Computed values

Task: estimate the HSE06 on r2SCAN geometries result for a Ga atom (bonded to 4 O; 1.83 Å from the defect) at an O vacancy holding one H (charge +1; as H on metal; the missing O was bonded to 2 Ga and 1 Zn; nearest metals Ga at 1.8 Å, Ga at 2.0 Å, Zn at 2.7 Å, Zn at 2.9 Å and Zn at 3.2 Å) in a-InGaZnO4 model prepared by cooling at 3 K/ps (remark: such values missed their lab check; a learned potential made the glass).
Answer: ⁷¹Ga quadrupole coupling constant (C_Q) 27.6 MHz